1. antipolar Pbca phase of Hf0.5Zr0.5O2 with 3.12% of anion sites occupied by N and 1.56% of O sites left vacant for charge compensation, polar-phase (111) in-plane lattice, ε∥ = 0%, this phase in its lowest-energy epitaxial orientation, single quasirandom Hf16Zr16O61N2 supercell: r²SCAN+rVV10 Q_Bader(Hf), mean 2.71 e, Q_Bader(Zr), mean 2.68 e, Q_Bader(O), mean -1.36 e, Q_Bader(N), mean -1.71 e